DFT results

PbSnSr$_6$NF [F$\bar{4}$3m] by revTPSS -> E$_{form}$ -1.2 eV atom⁻¹
Sn$_2$NiRuV$_2$ [I$\bar{4}$2d] by DFT-PBEsol -> bulk modulus K 158 GPa
ScK$_2$RbCl$_6$ [R$\bar{3}$], +1% [11$\bar{2}$0] uniaxial strain by DFT-r2SCAN -> minimum optical phonon frequency ω$_{min}$ at the Γ point (imaginary modes negative) 58.80 cm⁻¹, relative permittivity ε$_r$ (electronic contribution, averaged over directions) 2.442, orientationally averaged refractive index in the long-wavelength limit 1.563
Ni$_2$TaP$_2$ [P$\bar{3}$m1] by DFT-r2SCAN -> N(E) within ~0.2 eV of E$_F$ 0.515 states/eV per atom, orientationally averaged unscreened plasma frequency 5.034 eV, ω$_p$ (basal plane) 4.740 eV, unscreened plasma frequency along c 5.575 eV, ρ$_{0λ}$ averaged over transport directions 10.17 10⁻¹⁶ Ω m², basal-plane ρλ 11.22 10⁻¹⁶ Ω m²
Ga$_2$Al$_2$SrBaO$_8$ [P$\bar{3}$] by MACE-MPA-0 (machine-learned potential) -> Θ$_D$ (elastic) 419.6 K
Heusler InNi$_2$Zr [Fm$\bar{3}$m] by DFT-HSE06 -> calculated energy band gap 0.0 eV
FeGeO$_3$ [Pmma] by r2SCAN+rVV10 (remark: doubtful: two programs disagree under rVV10) -> density ρ 5.089 g cm⁻³, lattice constant a 7.587 Å, cell parameter along the c axis 4.997 Å
NiK$_2$Sr$_2$O$_2$Te$_2$ [I4/mmm] by DFT-PBEsol (remark: not the ground state) -> bulk modulus K 49 GPa
PdMoTi$_2$ [P4/mmm] by MACE-MPA-0 (machine-learned potential) -> bulk modulus K 154 GPa
Ca3MgAg2 [P4/mmm] by DFT-r2SCAN -> N(E) within ~0.4 eV of E$_F$ 0.696 states/eV per atom
ZnPb$_2$SeTe$_2$ [I$\bar{4}$m2] by DFT-r2SCAN -> density ρ 5.940 g cm⁻³, mean nearest-neighbor separation 2.819 Å, lattice constant a 4.581 Å, cell parameter along the c axis 21.68 Å, mean bond length between the Pb site and its 4 nearest neighbours 3.044 Å
Pb$_2$CoI$_6$ [C2/m] by PBEsol+SOC (remark: doubtful: the gap is so narrow that the bands may be crossed or inverted) -> calculated energy band gap 0.0 eV
ZnSiO$_3$ ilmenite by DFT-PBEsol -> minimum optical phonon frequency ω$_{min}$ at the Γ point (imaginary modes negative) 141.2 cm⁻¹, relative permittivity ε$_r$ (electronic contribution, averaged over directions) 3.852, orientationally averaged refractive index in the long-wavelength limit 1.963, double refraction (n$_e$ − n$_o$) 0.029; vs lab value: ZnSiO3 (amorphous): refractive index 1.65 (at 589 nm)
AgZnSO4F [C2/c] by DFT-HSE06 (remark: without LO-TO splitting) -> highest-frequency Γ mode without LO–TO splitting 1137 cm⁻¹
ScRbS$_2$O$_8$ [P$\bar{3}$m1] by HSE06+BSE -> E$_B$ of the lowest-lying direct exciton 1.457 eV, energy of the first bright exciton 5.104 eV, real part of the complex refractive index at 589 nm with excitonic effects 1.675; vs lab value: ScRbS2O8 (phase not stated): refractive index 1.553 (single crystal, at 589 nm, greatest principal value)
Co$_4$Nb$_2$Ta$_2$SiGe$_3$ [I$\bar{4}$2m] by DFT-PBEsol -> arithmetic mean of the Voigt and Reuss shear moduli 110.5 GPa, Young's modulus (Voigt–Reuss–Hill average) 281.1 GPa, highest zone-center phonon frequency of the computed cell 353.5 cm⁻¹, energy of mixing ΔE$_{mix}$ (reference states: TaNbCo$_2$Si$_2$ and TaNbCo$_2$Ge$_2$, both in space group P$\bar{4}$m2) -1.627 meV/atom, Poisson's ratio (Voigt–Reuss–Hill average) 0.272, polycrystalline P-wave velocity 6.060 km s⁻¹